{"compound": "WNi6Rh", "space_group": "I4/mmm", "method": "r²SCAN", "average net Bader charge per W atom [e]": 0.96, "average net Bader charge per Ni atom [e]": -0.07, "average net Bader charge per Rh atom [e]": -0.57}
{"compound": "As2GeSr", "space_group": "C2/c", "method": "r2SCAN+rVV10", "minimum Ge–As interatomic distance [Å]": 2.40, "minimum Sr–As interatomic distance [Å]": 3.07}